compound & space group & functional & result \\
\hline
Y₂RhZn₁₆ & R3m & r2SCAN & unscreened plasma energy of free electrons 3.28 eV; least unscreened plasma energy over polarisations 3.04 eV; lowest plasmon 13.39 eV; plasmonic quality −ε1/ε2 at 633 nm 0.28; sunlight absorbed by an opaque piece 34 %; daylight through a 10 nm film 22 % \\
YZr2N3 & I4/mmm & r2SCAN & unscreened plasma energy of free electrons 6.29 eV; least unscreened plasma energy over polarisations 5.33 eV; lowest plasmon 2.56 eV; width of clear window above plasmon 0.17 eV; plasmonic quality −ε1/ε2 at 633 nm 4.2; sunlight absorbed by an opaque piece 26 % \\
LaPtCuAl₂ & P4/nmm & r2SCAN & unscreened plasma energy of free electrons 4.55 eV; least unscreened plasma energy over polarisations 3.25 eV; lowest plasmon 13.62 eV; plasmonic quality −ε1/ε2 at 633 nm 0.79; sunlight absorbed by an opaque piece 36 %; daylight through a 10 nm film 37 % \\
CuZnSn₂As₄ & I4̄ & r²SCAN+rVV10 & unscreened plasma energy of free electrons 3.57 eV; least unscreened plasma energy over polarisations 3.49 eV; lowest plasmon 15.56 eV; sunlight absorbed by an opaque piece 63 %; daylight through a 10 nm film 44 %; width of hyperbolic range 0.00 eV \\
YSc₅Sb₆ & C2/m & r²SCAN+rVV10 & unscreened plasma energy of free electrons 2.63 eV; lowest plasmon 15.49 eV; sunlight absorbed by an opaque piece 56 %; daylight through a 10 nm film 30 %; width of hyperbolic range 0.00 eV; mean interband ε2 from 800 to 2500 nm 11 \\
Ti3NiRh2GaAl2 & Amm2 & r2SCAN & unscreened plasma energy of free electrons 1.45 eV; least unscreened plasma energy over polarisations 0.71 eV; lowest plasmon 14.49 eV; sunlight absorbed by an opaque piece 42 %; daylight through a 10 nm film 19 %; width of hyperbolic range 0.00 eV \\
Y₃Mg₂Au₄ & Amm2 & r2SCAN & unscreened plasma energy of free electrons 4.07 eV; least unscreened plasma energy over polarisations 3.54 eV; lowest plasmon 11.80 eV; plasmonic quality −ε1/ε2 at 633 nm 0.26; sunlight absorbed by an opaque piece 37 %; daylight through a 10 nm film 29 % \\
Sr₂Cu₄SnAs₃ & P4̄m2 & r2SCAN & unscreened plasma energy of free electrons 3.51 eV; least unscreened plasma energy over polarisations 1.63 eV; lowest plasmon 14.08 eV; sunlight absorbed by an opaque piece 49 %; daylight through a 10 nm film 48 %; width of hyperbolic range 0.23 eV \\